Calculated properties

Ba₂AuP in #160 | SevenNet-0 (machine-learned potential) | formation energy: -0.93 eV/atom
TiMn₄Te₄ in #87 | GGA-PBEsol (remark: doubtful) | formation energy: -0.19 eV/atom
AuAg₄Al in #65 | LDA (remark: doubtful: it includes the strain energy of another functional's geometry) | formation energy: -0.11 eV/atom
modified spinel Zn₂SiO₄ | HSE06 | formation energy: -2.06 eV/atom; vs experiment: Zn2SiO4 (R-3): formation enthalpy -2.4233 eV/atom (298 K)
Pd₃Sn in #139 | SOGGA (remark: doubtful: it includes the strain energy of another functional's geometry) | formation energy: -0.54 eV/atom
CaSc₄Ga₅ in #123 | HSE06 (remark: doubtful: it includes the strain energy of another functional's geometry) | formation energy: -0.58 eV/atom
Mg₂CuAs₂O₈ in #2 | r2SCAN+D3(BJ)-ATM (remark: doubtful: it includes the strain energy of another functional's geometry) | formation energy: -1.88 eV/atom
ZrSe₂ in #29 | rev-vdW-DF2 (remark: doubtful: it includes the strain energy of another functional's geometry) | formation energy: -1.25 eV/atom